monoclinic lutetium tantalate (LuTaO4) (P2_1); AM05 (remark: doubtful); electron band mass: 2.02 m0
trigonal MgNiO2 (P-3m1); MACE-MPA-0 (machine-learned potential); mean atomic volume: 9.7 Å³/atom
trigonal silicon carbide (SiC) (P3m1); GGA-PBEsol; shear modulus (VRH average): 168.0 GPa; isotropic Young's modulus in the Voigt–Reuss–Hill (VRH) scheme: 397.9 GPa; elastic tensor component C11: 487.8 GPa; elastic tensor component C12: 100.2 GPa; elastic tensor component C13: 44.80 GPa; vs lab value: SiC (alpha, P63mc): shear modulus 178 GPa (ceramic, 298 K, sintered, >98 wt% SiC, bulk density 3.14-3.18 g/cm3); SiC (phase not stated): Young's modulus 450 GPa (ceramic, 298 K)
trigonal W2MoSe9 (P-3m1); AM05; mean atomic volume: 29.9 Å³/atom
PtHg2 (P4/mmm), +3% uniaxial strain along [110]; PET-MAD-S 1.6 (machine-learned potential); strain energy Es: 2.215 meV/atom; σ_uniaxial (tensile > 0): 1.105 GPa
trigonal SnGe2SeTe2 (P3m1), (0001) biaxial strain, ε = -0.75%; HSE06@PBE; calculated E_gap: 0.51 eV
tetragonal Hf2CO2 (I-4m2), at p = 3 GPa; GW (G0W0 from PBE); calculated direct gap Eg,dir: 1.287 eV
tetragonal HZO (HfZrO4) (P-4m2), under uniaxial strain of +2.4% in the [001] direction, other dimensions fixed; GGA-PBEsol; average nearest-neighbor distance: 2.060 angstrom; shortest O–neighbor distance in the first coordination shell: 2.054 angstrom; maximum first-shell bond length around oxygen: 2.065 angstrom